First-principles data

orthorhombic Au1 In2 Sr2 (Amm2, #38), 197Au Mössbauer spectrum
functional: DFT-r2SCAN
quadrupole splitting (QS) at the Au site: 4.01 mm/s
EFG tensor eigenvalue V_zz for Au: 37.6 ×10²¹ V/m²
η_Q(Au): 0.21